Calculated properties

Crystal; Space group; Method; ε(0)
monoclinic K₃MoO₇P; C2/m; r²SCAN; 7.6